Computed values

Q: What does transition-state theory with Eckart tunneling on ωB97M-V//ωB97X-D3(BJ) give for the gas-phase addition Ta((CH3)3CN)(N(CH3)2)3 + SiH2Cl2 → Ta(SiH2ClNC(CH3)3)(N(CH3)2)3Cl (remark: not checked against measurements; overstated, as the saddle lies below the reactants; may be far slower at low pressure)?
A: The log10 of the reaction probability per collision (100 °C, high-pressure limit) is -7.1, the log10 of the reaction probability per collision (200 °C, high-pressure limit) is -7.1, the log10 of the reaction probability per collision (300 °C, high-pressure limit) is -7.1 and the log10 of the reaction probability per collision (400 °C, high-pressure limit) is -7.0.

Task: estimate the r2SCAN meta-GGA result for a Ge atom occupying a Ta lattice site (Ge<sub>Ta</sub>) in tantalum nitride (TaN) (P-6m2) (remark: not checked against measurements).
Answer: solution energy (against bulk Ge and bulk Ta) 4.92 eV

Task: estimate the r²SCAN molecular dynamics result for the recoil ejection of TiH from the surface of initially clean TiN(100) with 2.8 H atoms added per nm² (0.71 nm² cell, 0 K, initial velocity along the outward normal given to the whole TiH unit, which is anchored by 5 Ti-N bonds and whose Ti sits 1.74 Å below the top atom) (remark: not checked against measurements).
Answer: threshold recoil energy 8.64 eV and ratio of the threshold recoil energy to the frozen-atom removal energy 1.02

Q: What does PBEsol on HSE06 geometries give for a vanadium atom occupying a Si lattice site next to an As atom occupying a Si lattice site in 4H-SiC (4H polytype, charge 0, spin 1, on the hexagonal site of Si and the quasi-cubic site of Si, about Cs symmetry, nucleus: Si with 4 C at 1.84 to 1.90 Å, 3.1 Å from the atom with the most spin, mean of 2 alike) (remark: the isotropic part lacks core polarization)?
A: The isotropic ²⁹Si hyperfine coupling a is -18.4 MHz and the axial ²⁹Si hyperfine coupling b (A∥ = a + 2b) is -0.98 MHz.

Q: What does r²SCAN-D4/SMD//B3LYP-D4 give for the aqueous cleavage of the Sn-O bond of Sn(OH)2F-OSn(OH)3 (a cluster model of SnO2) by HF2⁻ (3 further explicit waters, etchant at 1 mol/L, an alternative to the lowest path found, a path on which the metal first binds the new group) (remark: this method missed its lab check; the metal has fewer neighbors than in many solids, so may react far more easily than its film; the metal may hold too few waters; ωB97M-V's barriers on metals are below measured ones; forms with a further bridge, which can be much lower, were left out)?
A: The Gibbs energy barrier at 25 °C (largest rise from the reactants or any minimum reached first) is 80.2 kJ/mol.

Task: estimate the r2SCAN meta-GGA result for a Ga atom (bonded to 4 O; 2.42 Å from the defect) at an O vacancy with two H 3.4 and 5.8 Å away (charge +2; as one H on metal and a hydroxyl; the missing O was bonded to 2 Ga and 1 Zn; the metals nearest to the vacant site are Ga at 1.7 Å, Ga at 2.0 Å, Zn at 2.2 Å, Ga at 3.3 Å and Zn at 3.4 Å) in amorphous Ga-Zn oxide (Ga:Zn = 2:1) (remark: such values missed their lab check; a learned potential made the glass; includes a lasting rearrangement of the glass).
Answer: quadrupole coupling C_Q of ⁷¹Ga 17.3 MHz and field-gradient asymmetry η 0.85

Task: estimate the r²SCAN+rVV10 result for a gain peak (mostly the umbrella of CH3 bonded to C) in the infrared difference spectrum (after less before, reacting groups only, field normal to the surface, 20 cm-1 line width) of the step Ru(dmbd)(CO)3 → Ru(dmbd)(CO)2* + CO* (dmbd = 2,3-dimethylbutadiene) on bare Mo(110) (1.1 nm² cell) (remark: not checked against measurements; the product may have lower forms).
Answer: infrared intensity gained (per cell, as that of one line of the same height) 1.8 km/mol

Q: What does HSE06 ΔSCF on r²SCAN+rVV10 geometries give for a surface N atom (bonded to 2 Si, and to C and Co of the adsorbate; 0.3 Å below the adsorbate-free surface's top heavy atom) beside intact adsorbed dicobalt hexacarbonyl tert-butylacetylene on bare β-Si3N4(0001) (coverage 0.67 per nm²) (remark: its lab check passed, but had no case like this; the surface is metastable, as it has a lower form; partly dissociated, with a bond stretched by over 18%; at best metastable, as a reacted form is lower; a bond of the surface opens)?
A: The core-level N 1s binding energy (from the vacuum level of the adsorbate-free surface, calibrated to one measured line) is 404.16 eV and the core-level N 1s binding-energy shift (relative to the substrate's own line) is 1.50 eV.

Task: estimate the HSE06 hybrid DFT result for vanadium (V, which isn't a vacancy) on Hf's site in monoclinic HfO2 (P21/c) (charge -1, spin 1, about C1 symmetry, nucleus: Hf with 7 O at 2.07 to 2.26 Å, 3.39 Å from the atom with the most spin, mean of 2 alike) (remark: hardly checked against measurements for such a metal; the isotropic part lacks core polarization).
Answer: principal ¹⁷⁷Hf hyperfine value (smallest in size) 3.14 MHz, principal ¹⁷⁷Hf hyperfine value (middle in size) 3.36 MHz and principal ¹⁷⁷Hf hyperfine value (largest in size) 3.74 MHz

Q: What does HSE06 on r²SCAN geometries give for an In atom (neighbours O at 2.07, 2.10 and 2.14 Å; nearest metal Zn at 3.24 Å; 1.65 Å from the defect) with the most spin in its sphere at an O vacancy with one H 3.3 Å away (charge 0; as H on metal; the missing O was bonded to 1 In, 1 Ga and 1 Zn; the metals nearest to the vacant site are In at 1.7 Å, Zn at 2.1 Å, In at 2.2 Å, Ga at 3.4 Å and In at 3.5 Å) in amorphous In-Ga-Zn oxide (In:Ga:Zn = 2:1:2) (remark: a learned potential made the glass; this form is never the stable one in HSE06)?
A: The net s spin on the atom (in its PAW sphere) is 0.152 electrons, the net p spin on the atom (in its PAW sphere) is 0.094 electrons and the net d spin on the atom (in its PAW sphere) is 0.004 electrons.

Task: estimate the r2SCAN meta-GGA result for a Zn atom (bonded to 4 O; 3.61 Å from the defect) at an O vacancy holding one H (charge +1; as H on metal; the missing O was bonded to 1 In and 3 Zn; nearest metals Zn at 2.0 Å, Zn at 2.2 Å, In at 2.6 Å, Zn at 2.7 Å and Zn at 3.2 Å) in a-InZnO (In:Zn = 1:5) (remark: not checked against measurements; a learned potential made the glass; without the cell's charged background, about 0.2 eV higher per unit of positive charge; with the core hole its sign may differ).
Answer: initial-state Zn 1s binding-energy shift (relative to its element's mean in the defect-free film) -0.16 eV and initial-state Zn 1s binding-energy shift (relative to the same atom without the defect) 0.15 eV

Task: estimate the r²SCAN+rVV10 result for one H2O molecule in TiSi<sub>2</sub>O<sub>6</sub> glass (deepest energy well in a single cell, centered 2.46 Å from the closest atom of the undisturbed matrix, with a closest contact of 2.10 Å between H and O) (remark: not checked against measurements; a learned potential made the glass; bonds of the glass change).
Answer: solution energy (from the free gas, negative if bound) -1.11 eV and zero-point correction to the solution energy 0.12 eV

Q: What does r2SCAN meta-GGA give for vacancy-compensated Ba-doped Pca2₁ HfO<sub>2</sub>, Ba on 6.25% of cation sites and vacancies on 3.12% of O sites (epitaxially strained to the (111) plane of the polar phase at -2% biaxial strain, in its own lowest-energy orientation, single Hf<sub>30</sub>Ba<sub>2</sub>O<sub>62</sub> SQS) (remark: not checked against measurements)?
A: The shortest edge of the pseudocubic cell is 4.994 Å, the middle edge of the pseudocubic cell is 5.090 Å and the longest edge of the pseudocubic cell is 5.257 Å.

Task: estimate the rev-vdW-DF2 result for subsurface nitrogen occupying an interstitial position in Si-terminated NbSi<sub>2</sub>(10-12) (weakest-bound N at 4.9 atoms/nm² (5/cell), most stable site at 2.15–4.3 Å depth, others still adsorbed).
Answer: vibrational frequency of N in the fixed host (lowest of three modes) 345 cm⁻¹, vibrational frequency of N in the fixed host (middle of three modes) 620 cm⁻¹ and vibrational frequency of N in the fixed host (highest of three modes) 794 cm⁻¹

Task: estimate the HSE06 on r²SCAN geometries result for a Ga atom (bonded to 5 O; 3.50 Å from the defect) at an O vacancy (charge 0; the missing O was bonded to 3 Ga; nearest metals Ga at 1.3 Å, Ga at 1.4 Å, Ga at 3.0 Å, Ga at 3.2 Å and Ga at 3.5 Å) in amorphous Ga-Zn oxide (Ga:Zn = 5:1) (remark: such values missed their lab check; a learned potential made the glass; includes a lasting rearrangement of the glass).
Answer: quadrupole coupling C_Q of ⁷¹Ga 10.7 MHz

Q: What does transition-state theory on PBEsol with r²SCAN+rVV10's prefactor give for Co/H/Si(100)-(2×1) (single Co adatom, one H per dimer atom) (remark: the same calculation in r2SCAN+rVV10 missed its lab check on barriers; it lies within the top layers, so is no ordinary adatom; the saddle lies beneath the surface)?
A: The rate per path of hopping in the easiest direction (25 °C) is 6.4e-09 s⁻¹, the rate per path of hopping in the easiest direction (100 °C) is 0.00011 s⁻¹, the rate per path of hopping in the easiest direction (250 °C) is 7.1 s⁻¹ and the rate per path of hopping in the easiest direction (400 °C) is 3300 s⁻¹.

Task: estimate the HSE06 hybrid DFT result for a Zr atom occupying a Si lattice site next to a C atom occupying a Si lattice site (Zr<sub>Si</sub>–C<sub>Si</sub>) in α-quartz SiO<sub>2</sub> (P3<sub>2</sub>21) (charge -1, spin 1/2, about C1 symmetry, nucleus: O with 1 C at 1.31 Å and 1 Zr at 2.00 Å, 1.31 Å from the atom with the most spin) (remark: a lower, rearranged state exists).
Answer: net p spin on the atom (in its PAW sphere) 0.064 electrons

Q: What does r²SCAN ΔSCF on r²SCAN+rVV10 geometries give for a Cl atom (bonded to Cl) of intact adsorbed Cl2 on ZrO<sub>2</sub>(-111) (monoclinic, clean surface) (coverage = 0.75/nm2) (remark: its lab check passed, but had no case like this; at best metastable, as a reacted form is lower; less sure, as electrons probably drifted into a level that the hole pulls down)?
A: The core-level Cl 2p3/2 binding energy (from the vacuum level of the adsorbate-free surface, calibrated to one measured line) is 204.93 eV.

Q: What does HSE06 hybrid DFT give for a Mn atom occupying a Ga lattice site next to a Be atom occupying a Ga lattice site (Mn<sub>Ga</sub>–Be<sub>Ga</sub>) in wurtzite GaN (P6<sub>3</sub>mc) (charge +1, spin 1, about Cs symmetry, nucleus: N with 1 Mn at 1.83 Å and 3 Ga at 2.02 to 2.04 Å, 1.83 Å from the atom with the most spin, mean of 2 alike)?
A: The isotropic ¹⁴N hyperfine coupling a is -3.33 MHz, the axial ¹⁴N hyperfine coupling b (A∥ = a + 2b) is -2.39 MHz, the quadrupole coupling eQVzz/h of ¹⁴N is 1.24 MHz, the field-gradient asymmetry η is 0.22, the net spin on the atom (in its Voronoi cell) is -0.064 electrons and the net s spin on the atom (in its PAW sphere) is -0.004 electrons.

Q: What does HSE06 on r²SCAN+rVV10 geometries give for vacancy-compensated Y-doped Pca2₁ Hf<sub>0.5</sub>Zr<sub>0.5</sub>O<sub>2</sub>, Y on 12.5% of cation sites and vacancies on 3.12% of O sites ((001)-oriented film at +2% epitaxial strain, biaxial, one Hf<sub>14</sub>Zr<sub>14</sub>Y<sub>4</sub>O<sub>62</sub> special quasirandom structure, uniform switching through the Pbcm phase, oxygen ions passing through the cation planes)?
A: The calculated band gap (at the transition state) is 4.70 eV.

Q: What does RPBE//rev-vdW-DF2 give for the reaction Ir(EtCp)(chd)* → Ir(cyclo[C(CHCH3)CHCHCHCH])(chd)* + H* on Ir(211) (chd: 1,3-cyclohexadiene) (remark: an adsorbate's ring lies on the surface, and has nearly left its metal; the saddle is mainly another motion than the bond's breaking)?
A: The activation barrier from the adsorbed reactant is 0.40 eV.

Q: What does r2SCAN meta-GGA give for an O atom (bonded to 4 In; 3.41 Å from the defect) (the lower in shift of 2 such) at an O vacancy (charge +2; the missing O was bonded to 2 In and 1 Zn; nearest metals Zn at 2.2 Å, In at 2.3 Å, In at 2.9 Å, Ga at 3.0 Å and In at 3.6 Å) in amorphous oxide with a metal composition of In:Ga:Zn = 10:1:1 (remark: not checked against measurements; a learned potential made the glass; without the cell's charged background, about 0.2 eV higher per unit of positive charge; with the core hole its sign may differ)?
A: The initial-state O 1s binding-energy shift (relative to its element's mean in the defect-free film) is 0.33 eV and the initial-state O 1s binding-energy shift (relative to the same atom without the defect) is 0.00 eV.

Task: estimate the DFT (PBEsol) result for the band of the symmetric Ru-C stretch of CH bonded to two C and Ru (one mode per cell) at the reacting site after the step O-H* + Ru(EtCp)2 → O-Ru(EtCp)* + EtCpH on hydroxylated α-Al2O3(0001), with 15.3 bridging OH per nm² (1.4 nm² cell) (remark: such values missed their lab check in r2SCAN+rVV10; the product may have lower forms; less sure, as it couples to atoms that were held).
Answer: harmonic wavenumber 437 cm-1

Task: estimate the PBEsol on HSE06 geometries result for a substitutional S dopant next to a substitutional Ga dopant (S<sub>Ge</sub>–Ga<sub>Ge</sub>) in alpha-Ge (at the measured lattice, charge 0, spin 1/2, about C3v symmetry, nucleus: Ga with 3 Ge at 2.43 Å and 1 S at 2.52 Å, part of the defect, 4.03 Å from the atom with the most spin) (remark: the cell is far too small for this state; sensitive to the k-mesh).
Answer: net spin on the atom (in its Voronoi cell) 0.011 electrons